Computed values

At the CCSD(T)//ωB97X-D3(BJ) level, electron-impact ion-pair formation of C⁺ and H⁻ from gas-phase CH (remark: not checked against measurements) shows a thermochemical threshold energy at 0 K of 13.90 eV.
At the ωB97M-V//ωB97X-D3(BJ) level, the gas-phase dissociative electron attachment e⁻ + Mo(OMe) → Mo + OCH3⁻ (remark: not checked against measurements) shows a thermochemical threshold energy at 0 K of 1.55 eV.
According to CCSD(T)//ωB97X-D3(BJ), the gas-phase dissociative ionization e⁻ + Se(NHMe)2 → Se(NHMe)⁺ + NHMe + 2 e⁻ (remark: not checked against measurements) has a thermochemical threshold energy at 0 K of 10.12 eV.
At the r2SCAN-D4//ωB97X-D3(BJ) level, the gas-phase dissociative electron attachment e⁻ + RuF3(NH2) → RuF3 + NH2⁻ (remark: not checked against measurements; a ground state's spin is unsure) shows a thermochemical threshold energy at 0 K of 2.21 eV.
At the ωB97M-V//ωB97X-D3(BJ) level, the dissociative attachment process e + CHF=CH → F⁻ + C2H2 in the gas phase (parent molecule: 2-fluorovinyl radical) (remark: not checked against measurements) shows a thermochemical threshold energy at 0 K of -1.36 eV.
According to B2GP-PLYP-D3(BJ)//ωB97X-D3(BJ), the gas-phase ion-pair formation e⁻ + GeMe2I → GeMeI⁺ + CH3⁻ + e⁻ (remark: not checked against measurements) has a thermochemical threshold energy at 0 K of 10.14 eV.
At the r2SCAN-D4//ωB97X-D3(BJ) level, the gas-phase dissociative electron attachment e⁻ + SbPhCl2 → SbPhCl + Cl⁻ (remark: not checked against measurements) shows a thermochemical threshold energy at 0 K of -0.21 eV.
At the ωB97M-V//ωB97X-D3(BJ) level, the gas-phase dissociative ionization e⁻ + SiH3CH2SiH2Me → SiH3CH2SiHCH3⁺ (rearranged) + H + 2 e⁻ (parent molecule: 1,3-disilabutane) (remark: not checked against measurements) shows a thermochemical threshold energy at 0 K of 10.09 eV.
At the PBE0-D3(BJ)//ωB97X-D3(BJ) level, the gas-phase dissociative ionization e⁻ + BH(CO) → BH + CO⁺ + 2 e⁻ (remark: not checked against measurements) shows a thermochemical threshold energy at 0 K of 16.58 eV.
According to r2SCAN-D4//ωB97X-D3(BJ), dissociative electron ionisation of an isolated TaCl2Br molecule into TaCl2⁺, atomic bromine and 2 outgoing electrons (remark: not checked against measurements; a ground state's spin is unsure) has a thermochemical threshold energy at 0 K of 11.85 eV.
According to r2SCAN-D4//ωB97X-D3(BJ), the formation of the SeO2⁺/OH⁻ ion pair in electron collisions with free SeO2(OH) molecules (remark: not checked against measurements) has a thermochemical threshold energy at 0 K of 11.07 eV.
At the PBE0-D3(BJ)//ωB97X-D3(BJ) level, dissociative electron capture by gaseous CF3CH2CH3 to give CF3CH2CH2 + H⁻ (parent molecule: 1,1,1-trifluoropropane) (remark: not checked against measurements) shows a thermochemical threshold energy at 0 K of 3.62 eV.